Relaxed structures from a DFT study of these cases:
- bulk wurtzite Zn0.67Mg0.33O; ordered alloy with zigzag chains of the rarer cation, stress-free
- bulk fcc Cu; stress-free
- a shorted capacitor of wurtzite Zn0.67Mg0.33O (0001) between Cu(111) electrodes; 8 cation planes thick, ordered alloy with zigzag chains of the rarer cation, fcc Cu strained to fit the film, abrupt single-domain model

They can include metastable forms, forms that only their symmetry keeps from distorting, and reference structures, such as a clean host or a free molecule. Many lattices were held, and may come from another functional. Learned potentials proposed many of the starting structures, and made any amorphous part.

A periodic stack of film and electrode (80 Cu, 24 Mg, 72 O and 48 Zn atoms), relaxed in r2SCAN+rVV10 with its third lattice vector free:
224
Lattice="0 9.7157 0 -8.4111 4.8578 0 4.9145 -0.1034 31.6588" pbc="T T T"
Mg -2.842 4.775 0.048
Zn -0.001 3.154 0.078
Mg -0.036 9.629 0.052
Zn -2.821 11.263 0.065
O -5.608 6.393 1.941
O -0.011 6.4 1.925
O -2.817 8.014 1.905
O -5.633 12.882 1.905
O -0.003 3.161 2.041
O -2.812 4.781 2.005
O -5.601 9.64 1.952
O -0.001 9.626 2.005
O -2.824 11.245 2.027
Zn -0.945 1.533 2.61
Zn -3.779 3.158 2.584
Mg -6.535 4.78 2.574
Mg -0.935 4.791 2.584
Zn -3.746 6.414 2.586
Zn -6.529 8.014 2.586
Zn -0.959 8 2.574
Mg -3.742 9.612 2.581
Zn -6.552 11.265 2.554
O -6.571 4.78 4.541
O -3.777 9.626 4.546
O -6.567 11.253 4.536
O -0.962 1.534 4.584
O -3.774 3.165 4.561
O -0.968 4.787 4.551
O -3.763 6.398 4.558
O -6.559 8.022 4.562
O -0.964 8.02 4.55
Zn -0.027 3.165 5.168
Mg -2.834 4.778 5.163
Zn -5.636 6.397 5.178
Zn -0.025 6.401 5.171
Zn -2.832 8.018 5.182
Mg -5.639 9.641 5.168
Mg -0.024 9.634 5.164
Zn -2.842 11.253 5.169
Zn -5.645 12.874 5.176
O -0.027 3.167 7.149
O -2.815 4.776 7.133
O -0.025 6.39 7.147
O -5.619 9.636 7.135
O -0.008 9.632 7.134
O -2.835 11.244 7.149
O -5.635 6.386 7.154
O -2.832 8.022 7.155
O -5.638 12.881 7.151
Zn -0.956 1.536 7.75
Zn -3.76 3.159 7.754
Mg -6.566 4.776 7.778
Mg -0.957 4.778 7.77
Zn -3.759 6.391 7.759
Zn -6.564 8.017 7.755
Zn -0.954 8.017 7.757
Mg -3.762 9.634 7.777
Zn -6.563 11.252 7.761
O -0.969 1.524 9.733
O -3.773 3.16 9.734
O -6.597 4.769 9.738
O -0.988 4.775 9.732
O -3.772 6.38 9.738
O -6.578 8.017 9.735
O -0.97 8.018 9.734
O -3.792 9.628 9.737
O -6.576 11.239 9.739
Zn -0.043 3.155 10.341
Zn -5.648 6.39 10.343
Zn -0.04 6.394 10.346
Zn -2.843 8.009 10.346
Zn -2.844 11.248 10.343
Zn -5.647 12.867 10.347
Mg -2.845 4.768 10.364
Mg -5.651 9.626 10.364
Mg -0.046 9.627 10.365
O -0.054 3.165 12.319
O -2.828 4.766 12.327
O -5.658 6.37 12.32
O -0.046 6.383 12.324
O -2.849 8.013 12.323
O -5.634 9.622 12.326
O -0.032 9.622 12.328
O -2.857 11.229 12.321
O -5.655 12.871 12.325
Zn 1.823 3.141 12.917
Zn -3.782 6.387 12.924
Zn 1.828 6.385 12.93
Zn -0.979 8.001 12.944
Zn -0.981 11.249 12.919
Zn -3.778 12.859 12.926
Mg -0.97 4.778 12.964
Mg -3.779 9.618 12.961
Mg 1.827 9.62 12.957
O 1.809 3.151 14.888
O -1.006 4.783 14.939
O -3.798 6.385 14.898
O 1.812 6.375 14.906
O -0.994 8.009 14.922
O -3.804 9.617 14.938
O 1.795 9.62 14.93
O -0.993 11.245 14.892
O -3.793 12.872 14.901
Zn -0.054 3.142 15.513
Mg -2.886 4.776 15.53
Zn -5.666 6.401 15.516
Mg -5.686 9.614 15.526
Mg -0.083 9.634 15.526
Zn -2.857 11.258 15.52
Zn -5.661 12.847 15.52
Zn -0.045 6.404 15.555
Zn -2.861 7.982 15.553
O -0.023 3.151 17.484
O -2.862 4.782 17.498
O -5.649 6.403 17.487
O -0.013 6.414 17.542
O -2.838 7.973 17.538
O -5.656 9.61 17.487
O -0.057 9.641 17.491
O -2.822 11.256 17.497
O -5.635 12.846 17.498
Mg 1.83 9.626 18.05
Mg -0.974 4.772 18.057
Mg -3.775 9.626 18.054
Zn 1.872 6.365 18.246
Zn -0.966 8.033 18.211
Zn -0.951 11.273 18.239
Zn -3.765 12.867 18.216
Zn 1.831 3.144 18.263
Zn -3.818 6.374 18.274
Cu 1.074 1.754 20.422
Cu 3.168 7.824 20.406
Cu -3.122 11.463 20.404
Cu -1.022 2.963 20.463
Cu -3.125 4.197 20.468
Cu 1.075 4.187 20.5
Cu -5.222 5.406 20.516
Cu 3.169 5.395 20.483
Cu -5.22 7.818 20.495
Cu -1.028 10.231 20.53
Cu 1.056 6.616 20.595
Cu -3.128 9.03 20.641
Cu 1.069 9.042 20.618
Cu -1.032 5.393 20.686
Cu -3.125 6.613 20.669
Cu -1.035 7.819 20.696
Cu 1.797 2.955 22.636
Cu -4.511 11.458 22.581
Cu -0.301 11.461 22.609
Cu -2.41 12.676 22.583
Cu -4.515 13.894 22.617
Cu -0.303 4.154 22.662
Cu -2.43 5.382 22.732
Cu 1.793 5.374 22.65
Cu -0.313 6.598 22.74
Cu 1.803 7.818 22.659
Cu -4.527 9.027 22.682
Cu -0.317 9.044 22.721
Cu -2.416 10.255 22.66
Cu 1.799 10.268 22.658
Cu -4.526 6.615 22.76
Cu -2.432 7.819 22.785
Cu 2.508 6.559 24.716
Cu 2.507 9.017 24.737
Cu -1.704 11.432 24.712
Cu -3.803 12.644 24.7
Cu 0.409 2.919 24.751
Cu -1.712 4.135 24.753
Cu 2.503 4.125 24.79
Cu 0.392 5.336 24.763
Cu -1.729 6.564 24.83
Cu 0.391 7.791 24.761
Cu -1.726 9.007 24.82
Cu -3.814 10.201 24.769
Cu 0.399 10.234 24.765
Cu 2.499 1.717 24.881
Cu -3.823 5.363 24.854
Cu -3.82 7.786 24.951
Cu -0.981 2.912 26.808
Cu 1.112 6.549 26.783
Cu 3.23 7.781 26.777
Cu 1.119 9.012 26.801
Cu -1.003 10.218 26.842
Cu -3.09 11.405 26.811
Cu -3.102 4.143 26.889
Cu 1.129 4.117 26.882
Cu -1.007 5.338 26.863
Cu 3.215 5.324 26.881
Cu -1.012 7.772 26.857
Cu 3.21 0.489 27.044
Cu 1.124 1.702 26.975
Cu 3.216 2.915 27.118
Cu -3.094 6.56 27.097
Cu -3.094 8.989 27.065
Cu 1.829 7.776 28.766
Cu -0.269 8.991 28.809
Cu -2.367 12.627 28.845
Cu -0.276 4.125 28.876
Cu 1.804 5.389 28.95
Cu -0.257 6.563 28.855
Cu 3.934 6.567 28.855
Cu -0.299 11.421 28.946
Cu 3.934 8.926 29.042
Cu -2.353 10.246 29.05
Cu -2.327 5.301 29.111
Cu 1.782 10.155 29.122
Cu 3.935 1.668 29.202
Cu 1.779 2.93 29.156
Cu 3.925 4.181 29.184
Cu -2.314 7.787 29.163
O 1.179 6.248 30.945
O -1.692 4.702 31.046
O 3.965 7.955 30.974
O 1.168 9.556 31.039
O -1.652 11.116 30.954
O 1.173 3.052 31.107
O -1.648 7.919 31.084
O 3.966 1.441 31.186
O 3.945 4.65 31.162
Zn -0.681 6.292 31.614
Zn 4.882 6.318 31.595
Zn 2.085 7.887 31.566
Mg -0.703 9.537 31.646
Zn -0.735 12.772 31.565
